gas-phase oxidative addition CoCp(CO) + HBr → CoHCpBr(CO) | r2SCAN-D4//ωB97X-D3(BJ) (remark: the same calculation in ωB97M-V missed its lab check on activation energies) | enthalpy of activation at 298 K (triplet pathway, from separated reactants) -16.4 kJ/mol
vapor-phase ligand metathesis of AlH(CH3)2 with BBr3 giving AlH(CH3)Br and BBr2CH3 | ωB97M-V//ωB97X-D3(BJ) (remark: not checked against measurements) | activation enthalpy at 298 K relative to the separated reactants on the singlet surface 2.7 kJ/mol
vapor-phase ligand metathesis of GeH4 with Al(CH3)2Cl giving GeH3Cl and AlH(CH3)2 | PBE0-D3(BJ)//ωB97X-D3(BJ) (remark: not checked against measurements; the saddle lies below the separated products) | activation enthalpy at 298 K relative to the separated reactants on the singlet surface 88.5 kJ/mol
Ta(CH3O)4(HCHO) + NH3 abstraction channel of the gas-phase Ta(CH3O)5 + NH2 reaction | PBE0-D3(BJ)//ωB97X-D3(BJ) (remark: the same calculation in ωB97M-V missed its lab check on activation energies) | enthalpic barrier at 298 K from infinitely separated reactants along the doublet reaction path -41.0 kJ/mol
RhCl(PF3) + CH3OH → RhH(CH3O)Cl(PF3) (gas phase, oxidative addition) | ωB97M-V//ωB97X-D3(BJ) (remark: this method missed its lab check on activation energies) | activation enthalpy at 298 K relative to the separated reactants on the singlet surface 27.6 kJ/mol
the gas-phase protolysis SiClF(CH3)2 + HF → SiClF2CH3 + CH4 | ωB97M-V//ωB97X-D3(BJ) (remark: this method missed its lab check on activation energies) | activation enthalpy at 298 K relative to the separated reactants on the singlet surface 136.6 kJ/mol
the gas-phase protolysis SiHCl2OH + H2O → SiHCl(OH)2 + HCl | PBE0-D3(BJ)//ωB97X-D3(BJ) (remark: the same calculation in ωB97M-V missed its lab check on activation energies; part of the path wasn't followed, so the barrier may be higher) | activation enthalpy at 298 K relative to the separated reactants on the singlet surface 47.2 kJ/mol
protonolysis reaction Nb(CH3O)Cl4(g) + CH3OH(g) → Nb(CH3O)2Cl3(g) + HCl(g) | PBE0-D3(BJ)//ωB97X-D3(BJ) (remark: the same calculation in ωB97M-V missed its lab check on activation energies) | activation enthalpy at 298 K relative to the separated reactants on the singlet surface -9.5 kJ/mol
protonolysis reaction Pt(CH3)I(CO)2(g) + HI(g) → PtI2(CO)2(g) + CH4(g) | ωB97M-V//ωB97X-D3(BJ) (remark: this method missed its lab check on activation energies) | activation enthalpy at 298 K relative to the separated reactants on the singlet surface 94.4 kJ/mol
protonolysis reaction Ni(CH2CHCH2)2(g) + PH3(g) → Ni(CH2CHCH2)(PH2)(g) + CH3CHCH2(g) | ωB97M-V//ωB97X-D3(BJ) (remark: this method missed its lab check on activation energies) | activation enthalpy at 298 K relative to the separated reactants on the singlet surface 97.4 kJ/mol
the gas-phase ligand exchange NbH3Cp2 + Zn(C2H5)2 → NbH2(C2H5)Cp2 + ZnH(C2H5) | PW6B95-D3(BJ)//ωB97X-D3(BJ) (remark: not checked against measurements) | activation enthalpy at 298 K relative to the separated reactants on the singlet surface 116.9 kJ/mol
protonolysis reaction WH2Br3(g) + H2(g) → WH3Br2(g) + HBr(g) | PBE0-D3(BJ)//ωB97X-D3(BJ) (remark: the same calculation in ωB97M-V missed its lab check on activation energies; the saddle lies below the separated products; strong spin-orbit coupling is left out) | enthalpic barrier at 298 K from infinitely separated reactants along the doublet reaction path 96.6 kJ/mol